DFT results

compound, case, theory, remark, result
"MIM capacitor stack with an amorphous SiO₂ dielectric, Mo(110) electrodes and 1.8 added O atoms per nm²", interface number 2, DFT-r2SCAN, one small model of the interface, "electrode/dielectric interfacial bond density, Mo (electrode) to O (oxide) 16.0 per nm²; mean interfacial bond length d(Mo-O), electrode to oxide 2.23 Å; electrode/dielectric interfacial bond density, Mo (electrode) to Si (oxide) 3.6 per nm²; mean interfacial bond length d(Mo-Si), electrode to oxide 2.73 Å"
"MIM capacitor stack with an amorphous Al₂O₃ dielectric, Mo(110) electrodes and 6.2 added O atoms per nm²", interface number 1, DFT-r2SCAN, one small model of the interface, "electrode/dielectric interfacial bond density, Mo (electrode) to O (oxide) 30.3 per nm²; mean interfacial bond length d(Mo-O), electrode to oxide 2.19 Å"